DFT results

Q: What does PBEsol+DMFT give for tetragonal Ir5FeV4 (P4/mmm)?
A: The long-time d-shell moment in the paramagnet (maximum over sites) is 1.728 μB, the largest instantaneous d-electron local moment is 2.369 μB and the m*/m_band is 1.906.

Q: What does PBEsol+DMFT give for orthorhombic Pd5Mn (Cmmm)?
A: The long-time d-shell moment in the paramagnet (maximum over sites) is 4.094 μB and the largest instantaneous d-electron local moment is 4.174 μB.

Q: What does PBEsol+DMFT give for Co4PtPdNi2 (Cmmm) (at 10 GPa)?
A: The long-time d-shell moment in the paramagnet (maximum over sites) is 1.100 μB, the largest instantaneous d-electron local moment is 1.712 μB and the m*/m_band is 2.556.

Task: estimate the PBEsol+DMFT result for trigonal VW2S5Te (P3m1) (fixed W2ZrS5Te cell).
Answer: long-time d-shell moment in the paramagnet (maximum over sites) 0.639 μB, largest instantaneous d-electron local moment 1.859 μB and m*/m_band 1.656

Q: What does PBEsol+DMFT give for tetragonal AgPt2Fe (P4/mmm)?
A: The long-time d-shell moment in the paramagnet (maximum over sites) is 2.674 μB and the largest instantaneous d-electron local moment is 2.881 μB.

Q: What does PBEsol+DMFT give for cubic CdFe4Ta (F-43m)?
A: The long-time d-shell moment in the paramagnet (maximum over sites) is 1.191 μB, the largest instantaneous d-electron local moment is 2.092 μB and the m*/m_band is 2.814.

Task: estimate the PBEsol+DMFT result for orthorhombic MoSnTi2S8 (Pmm2).
Answer: long-time d-shell moment in the paramagnet (maximum over sites) 0.245 μB, largest instantaneous d-electron local moment 1.775 μB and m*/m_band 1.171

Q: What does PBEsol+DMFT give for trigonal VMo3Se3Te5 (P3m1) (at 6 gigapascals)?
A: The long-time d-shell moment in the paramagnet (maximum over sites) is 0.663 μB, the largest instantaneous d-electron local moment is 1.940 μB and the m*/m_band is 1.601.

Q: What does PBEsol+DMFT give for rhombohedral NiSbSn (R-3m) ((0001)-plane biaxial strain: -1%)?
A: The long-time d-shell moment in the paramagnet (maximum over sites) is 0.048 μB, the largest instantaneous d-electron local moment is 0.960 μB and the m*/m_band is 1.140.

Task: estimate the PBEsol+DMFT result for orthorhombic Cr2OSBr2 (Pmmn) (at 1.5 gigapascals).
Answer: long-time d-shell moment in the paramagnet (maximum over sites) 3.079 μB and largest instantaneous d-electron local moment 3.256 μB

Q: What does PBEsol+DMFT give for tetragonal TiLu3O (P4/mmm) (fixed Gd3TiO cell)?
A: The long-time d-shell moment in the paramagnet (maximum over sites) is 1.057 μB, the largest instantaneous d-electron local moment is 1.884 μB and the m*/m_band is 1.545.

Task: estimate the PBEsol+DMFT result for orthorhombic CoIrRu (Pmm2).
Answer: long-time d-shell moment in the paramagnet (maximum over sites) 0.524 μB, largest instantaneous d-electron local moment 1.595 μB and m*/m_band 1.489

Task: estimate the PBEsol+DMFT result for hexagonal Pt2Mo3 (P6_3/mmc).
Answer: long-time d-shell moment in the paramagnet (maximum over sites) 0.464 μB, largest instantaneous d-electron local moment 1.897 μB and m*/m_band 1.198

Q: What does PBEsol+DMFT give for trigonal Fe2SrBa3Se9 (P3m1) (at 3 gigapascals) (remark: not the ground state)?
A: The long-time d-shell moment in the paramagnet (maximum over sites) is 2.675 μB and the largest instantaneous d-electron local moment is 2.889 μB.

Task: estimate the PBEsol+DMFT result for cubic CuPdPtRu (F-43m) (fixed FePtPdCu cell).
Answer: long-time d-shell moment in the paramagnet (maximum over sites) 1.059 μB, largest instantaneous d-electron local moment 1.826 μB and m*/m_band 1.931

Q: What does PBEsol+DMFT give for tetragonal Cd4Rh2Mn (P4/mmm) (fixed MnRh2Ga4 cell)?
A: The long-time d-shell moment in the paramagnet (maximum over sites) is 3.234 μB and the largest instantaneous d-electron local moment is 3.402 μB.

Task: estimate the PBEsol+DMFT result for rhombohedral Ni5Ba6O15 (R32).
Answer: long-time d-shell moment in the paramagnet (maximum over sites) 1.923 μB and largest instantaneous d-electron local moment 1.950 μB

Task: estimate the PBEsol+DMFT result for tetragonal TiCu2MgS4 (I-4).
Answer: long-time d-shell moment in the paramagnet (maximum over sites) 0.000 μB and largest instantaneous d-electron local moment 1.475 μB

Task: estimate the PBEsol+DMFT result for MgCoIrSn (F-43m) (+3% biaxial strain in the (110) plane, other dimensions held).
Answer: long-time d-shell moment in the paramagnet (maximum over sites) 0.584 μB, largest instantaneous d-electron local moment 1.459 μB and m*/m_band 2.104

Task: estimate the PBEsol+DMFT result for orthorhombic Cu6Ni5Mn (Immm).
Answer: long-time d-shell moment in the paramagnet (maximum over sites) 3.602 μB and largest instantaneous d-electron local moment 3.736 μB

Task: estimate the PBEsol+DMFT result for trigonal Ga2NiRh3 (P-3m1) (-3% [1-100] uniaxial strain).
Answer: long-time d-shell moment in the paramagnet (maximum over sites) 0.566 μB, largest instantaneous d-electron local moment 1.187 μB and m*/m_band 1.827

Q: What does PBEsol+DMFT give for Ti2WCN2 (I4mm) (at 8 GPa)?
A: The long-time d-shell moment in the paramagnet (maximum over sites) is 0.063 μB, the largest instantaneous d-electron local moment is 1.489 μB and the m*/m_band is 1.057.

Q: What does PBEsol+DMFT give for tetragonal NbHf2Ge2 (P4/mbm)?
A: The long-time d-shell moment in the paramagnet (maximum over sites) is 0.105 μB, the largest instantaneous d-electron local moment is 1.736 μB and the m*/m_band is 1.063.

Q: What does PBEsol+DMFT give for orthorhombic Ga2Nb5TiC2 (Amm2)?
A: The long-time d-shell moment in the paramagnet (maximum over sites) is 0.110 μB, the largest instantaneous d-electron local moment is 1.711 μB and the m*/m_band is 1.107.